DFT results

With LDA, we obtain for Al2B4AsP3Sb2 in Cm (remark: doubtful: it includes the strain energy of another functional's geometry) an AlB2P2Sb–AlB2As2Sb mixing energy (P3m1 endmembers as reference) of -22.95 meV/atom.